When the etch reaction AlF3(s) + C2H6(g) → AlF2(C2H5)(g) + HF(g) of AlF<sub>3</sub> in its bulk form (R-3c) is calculated with RPBE//r2SCAN+rVV10 (remark: only r2SCAN+rVV10 has a lab check's verdict), the overall reaction energy per atom removed is 3.56 eV.

When the reaction Al* + 3 F* + 2 PMe3(g) → Al vacancy + AlF3(PMe3)2(g) at a top Al atom (originally bonded to 3 F and 3 O) on (0001) surface of fluorinated α-Al<sub>2</sub>O<sub>3</sub>, 10.2 F atoms/nm² (on a reconstructed surface, cell area 1.37 nm²) is calculated with rev-vdW-DF2//r2SCAN+rVV10 (remark: not checked against measurements; the starting site has a lower form; the surface has many rebuilt forms, and lower ones may exist), the overall reaction energy per atom removed is 1.96 eV.

When the reaction Hf* + 4 F* + 3 CH3OH(g) → Hf vacancy + HfF(OCH3)3(g) + 3 HF(g) at a top Hf atom (originally bonded to 6 F) on (100) surface of HfF<sub>4</sub> (1.52 nm^2 surface supercell) is calculated with ωB97M-V//r2SCAN+rVV10 (remark: r2SCAN+rVV10 missed its lab check on which materials etch), the overall reaction energy per atom removed is 4.92 eV.